formula	space group	case	theory	relative change in the (0001) interplanar spacing [%]
Bi₆TeSe₅	P3m1	under biaxial strain of -1% in the (0001) plane	PBE+D3(BJ)	1.182